* AcK₂LaS₄ (space group P2/m), Ba_La defect, 1 in 4: DFT-LDA calculated largest Eg near the Fermi energy 2.652 eV, calculated highest occupied to lowest unoccupied eigenvalue gap 0.000 eV
* TaIrAl (space group P-62m): GGA-PBEsol density of states N(E) averaged over approximately EF ± 0.4 eV 0.423 states/eV per atom
* As₂O₈Zn₃ (space group P1̄): r2SCAN meta-GGA E_f -1.54 eV per atom
* As₄Ca₅P₄ (space group C2/m), Liᵢ⁰ defect, 26-atom cell, from the pure elements: PET-OMat-S+D3(BJ) (machine-learned potential) E_f -0.17 eV
* CuNbTe₂ (space group P2₁/m), (001) surface, 6.9 Å film: r2SCAN meta-GGA avg. NN distance rNN 2.551 Å, film thickness measured between the outermost atomic centers 5.050 Å, shortest interatomic distance d_min 2.490 Å
* Co₂InNb₂ (space group P4/mbm), (100) surface, 3.5 Å film: GGA-PBEsol net spin moment 0.30 μB/atom
* Mg3RuPd2InGe2 (space group Amm2): r2SCAN meta-GGA avg. distance from In to its 4 NNs 2.754 Å
* AlMgPdPt (space group F4̄3m), (110) surface, 17.4 Å film: HISS work function Φ 4.50 eV
* Co₂CrGe Heusler alloy: BEEF-vdW density of states N(E) averaged over approximately EF ± 0.2 eV 0.569 states/eV per atom, mean Fermi velocity ⟨vF⟩ 2.089 10⁵ m/s, DOS spin polarization near EF 99.34 %, maximum atom-resolved spin moment 2.119 Bohr magnetons
* Se₁₀TaV₃ (space group Pm): HSE06+D3 avg. distance from Ta to its 5 NNs 2.493 Å
* Al₂AsGe₂PSr₄ (space group Pm): HSE06 hybrid DFT (remark: doubtful: it includes the strain energy of another functional's geometry) Sr₂AlGeP–Sr₂AlGeAs mixing energy (P21/m endmembers as reference) 0.552 meV per atom
* Mg5In2Sn2, (001) film, about 12 Å thick (on the ordered crystal's own axes), with Cd for the outermost In: GGA-PBEsol work function Φ 3.76 eV
* Bi₂O₆Zn (space group P3̄1m), V_O⁰ defect, 27-atom cell: HISS calculated largest Eg near the Fermi energy 1.633 eV, calculated highest occupied to lowest unoccupied eigenvalue gap 1.633 eV; vs measured: Bi2O6Zn (P42/mnm): band gap = 1.8 eV (approximate, n-type conducting)
* NbRuRhPt (space group Pmmm), neutral Ru vacancy, 32-atom cell, from the pure elements: DFT-LDA (remark: doubtful: it includes the strain energy of another functional's geometry) E_f 2.32 eV
* IrMn₂N (space group P6̄m2): r2SCAN meta-GGA (remark: doubtful: a missing or small moment may come from starting with too little spin, or none) avg. NN distance rNN 2.113 Å, shortest interatomic distance d_min 1.955 Å
* MnPd3Al4 (space group P4/mmm), (110) surface, 8.4 Å film: HSE06 hybrid DFT density of states N(E) averaged over approximately EF ± 0.2 eV 0.319 states/eV per atom, DOS spin polarization near EF -11.37 %, maximum atom-resolved spin moment 3.888 Bohr magnetons
* NbPd₂Pt₅ (space group I4/mmm), Mo_Nb defect, 1 in 5: r2SCAN-L density of states N(E) averaged over approximately EF ± 0.4 eV 0.963 states/eV per atom
* MgNiSi₃ (space group C2/m), Pt_Ni defect, 1 in 10: GGA-PBEsol lattice parameter a 3.756 Å, b 21.36 Å, c-axis lattice parameter 3.828 Å, mean dopant–neighbour distance over the 5 closest atoms 2.382 Å, relative change in volume per atom 1.190 %
* MnS₂, V_S⁰ defect in a sheet, 36-atom cell, Mn-rich: r2SCAN meta-GGA E_f 0.16 eV
* Al₃Hf₃Ir₂Rh (space group P6̄2m): DFT-LDA density of states N(E) averaged over approximately EF ± 0.2 eV 0.490 states/eV per atom
* Co₄IrNb (space group F4̄3m), Ir_Co⁰ defect, 24-atom cell, from the pure elements: r2SCAN meta-GGA E_f 0.31 eV
* TiMnRhCo (space group F-43m), (110) surface, 6.3 Å film: r2SCAN meta-GGA (remark: doubtful) density of states N(E) averaged over approximately EF ± 0.2 eV 0.579 states/eV per atom, DOS spin polarization near EF -41.66 %, maximum atom-resolved spin moment 3.956 Bohr magnetons
* Li4Mn2Br7Cl (space group P1), close pair: HSE06 hybrid DFT calculated largest Eg near the Fermi energy 4.465 eV, calculated highest occupied to lowest unoccupied eigenvalue gap 4.465 eV, net magnetic moment of the simulation cell (spin only) 20 Bohr magnetons, maximum atom-resolved spin moment 4.658 Bohr magnetons, E_int of the pair (< 0 for attraction) -0.005 eV
* AgAl6 (space group R-3m): PET-MAD-S 1.6 (machine-learned potential) volume per atom 16.1 Å³ per atom
* YbPt2B (space group P6222), neutral B vacancy, 36-atom cell: HSE06 hybrid DFT density of states N(E) averaged over approximately EF ± 0.4 eV 0.652 states/eV per atom
* Ba₄CaF₁₀ (space group I4/m), (100) surface, 9.5 Å film: DFT-LDA calculated lowest direct bandgap 4.657 eV
* AgCaLaMg (space group P4mm), In_Mg defect, 1 in 8: WC density of states N(E) averaged over approximately EF ± 0.4 eV 0.867 states/eV per atom
* CaSi₂Zn₂ (space group I4/mmm), (100) surface, 6.3 Å film: PET-MAD-S 1.6 (machine-learned potential) specific surface energy 0.99 J m-2
* NpS (space group Fm-3m), (001) surface, 10.8 Å film: GGA-PBEsol net spin moment 2.04 μB/atom
* ZrIr2Cu (space group P4/mmm), neutral C interstitial, 32-atom cell, from the pure elements: r2SCAN meta-GGA (remark: doubtful) E_f -0.01 eV
* Bi4AlGa3O12 (space group P2): HSE06 hybrid DFT calculated electronic band gap 3.23 eV
* Ir5RhAl6 (space group Cmmm): HISS calculated electronic band gap 0.00 eV